Simulation summary

Calculations on Ca2Pd2Zn (Immm, No. 71) with phonons alone in r²SCAN, at 300 K yield a mean free path of electrons at 300 K in r2SCAN of 16.0 nm.

Calculations on Na2Ga2S3 (C2/m, No. 12) with r2SCAN yield an electronic permittivity of 4.82, a lowest optical vibration at Γ of 79 cm⁻¹ and a highest vibration at Γ, with the longitudinal shift of 365 cm⁻¹.

Calculations on ordered Na0.5Li2.5N (Imm2, No. 44) (temperature: 300) with Boltzmann equation in PET-MAD, on a structure that the potential relaxed and DFT didn't yield a share of the lattice thermal conductivity that is tunnelling between modes at 300 K by the Boltzmann equation in a learned potential of 14 %, a share of the heat-carrying phonons' scattering that is by four-phonon collisions at 300 K by the Boltzmann equation in a learned potential of 13 % and a free path beyond which half of the heat is carried at 300 K by the Boltzmann equation in a learned potential of 4.6 nm.

Calculations on Sr3Ru(CN)4 (P1, No. 1) with r²SCAN+rVV10 yield a static permittivity of 12.4.